Calculated properties

- C2H2N4O3 (space group P21/c): r2SCAN+rVV10 shifted to the HSE06 gap onset of direct absorption at 1 per μm 3.27 eV, calculated onset above band gap 0.01 eV, onset of direct absorption at 10 per μm 3.33 eV, direct absorption at 589 nm 0.00 per μm, efficiency of an ideal solar cell 0.5 μm thick by direct absorption 2.3 %
- K3NdAc2Se6 (space group C2/m): r2SCAN+rVV10 shifted to the HSE06 gap (remark: 4f levels left out) onset of direct absorption at 1 per μm 3.37 eV, calculated onset above band gap 0.33 eV, onset of direct absorption at 10 per μm 3.51 eV, direct absorption at 589 nm 0.00 per μm, efficiency of an ideal solar cell 0.5 μm thick by direct absorption 1.9 %
- TmNpO4 (space group R-3m): r2SCAN shifted to the HSE06 gap (remark: 4f levels left out) onset of direct absorption at 1 per μm 2.87 eV, calculated onset above band gap 0.31 eV, onset of direct absorption at 10 per μm 2.93 eV, direct absorption at 589 nm 0.00 per μm, efficiency of an ideal solar cell 0.5 μm thick by direct absorption 5.4 %
- TlFeScCl6 (space group C2): r2SCAN+U+rVV10 shifted to the HSE06 gap onset of direct absorption at 1 per μm 3.89 eV, calculated onset above band gap 0.19 eV, onset of direct absorption at 10 per μm 4.46 eV, direct absorption at 589 nm 0.00 per μm, efficiency of an ideal solar cell 0.5 μm thick by direct absorption 0.2 %
- CaMgSe2 (space group R3m): r2SCAN shifted to the HSE06 gap onset of direct absorption at 1 per μm 3.43 eV, calculated onset above band gap 0.38 eV, onset of direct absorption at 10 per μm 3.56 eV, direct absorption at 589 nm 0.00 per μm, efficiency of an ideal solar cell 0.5 μm thick by direct absorption 1.4 %
- LiGdOS (space group P4/nmm): r2SCAN shifted to the HSE06 gap onset of direct absorption at 1 per μm 4.42 eV, calculated onset above band gap 0.38 eV, onset of direct absorption at 10 per μm 4.82 eV, direct absorption at 589 nm 0.00 per μm, efficiency of an ideal solar cell 0.5 μm thick by direct absorption 0.0 %
- Cs2KMg2Br7 (space group I4/mmm): r2SCAN+rVV10 shifted to the HSE06 gap onset of direct absorption at 1 per μm 4.88 eV, calculated onset above band gap 0.39 eV, onset of direct absorption at 10 per μm 6.23 eV, direct absorption at 589 nm 0.00 per μm, efficiency of an ideal solar cell 0.5 μm thick by direct absorption 0.0 %
- Li2TeCl6 (space group P-31m): r2SCAN+rVV10 shifted to the HSE06 gap onset of direct absorption at 1 per μm 3.46 eV, calculated onset above band gap 0.03 eV, onset of direct absorption at 10 per μm 3.70 eV, direct absorption at 589 nm 0.00 per μm, efficiency of an ideal solar cell 0.5 μm thick by direct absorption 1.4 %
- Ag2HgTcF8 (space group P2/m): r2SCAN shifted to the HSE06 gap onset of direct absorption at 1 per μm 3.40 eV, calculated onset above band gap 0.56 eV, onset of direct absorption at 10 per μm 4.02 eV, direct absorption at 589 nm 0.00 per μm, efficiency of an ideal solar cell 0.5 μm thick by direct absorption 1.8 %
- C6H13O3P (space group P21/m): r2SCAN+rVV10 shifted to the HSE06 gap onset of direct absorption at 1 per μm 7.96 eV, calculated onset above band gap 0.56 eV, onset of direct absorption at 10 per μm 8.67 eV, direct absorption at 589 nm 0.00 per μm, efficiency of an ideal solar cell 0.5 μm thick by direct absorption 0.0 %
- KH4C2PO6 (space group P21): r2SCAN shifted to the HSE06 gap onset of direct absorption at 1 per μm 7.16 eV, calculated onset above band gap 0.08 eV, onset of direct absorption at 10 per μm 7.60 eV, direct absorption at 589 nm 0.00 per μm, efficiency of an ideal solar cell 0.5 μm thick by direct absorption 0.0 %
- InGeF3 (space group P21/m): r2SCAN+rVV10 shifted to the HSE06 gap onset of direct absorption at 1 per μm 4.09 eV, calculated onset above band gap 0.57 eV, onset of direct absorption at 10 per μm 4.40 eV, direct absorption at 589 nm 0.00 per μm, efficiency of an ideal solar cell 0.5 μm thick by direct absorption 0.0 %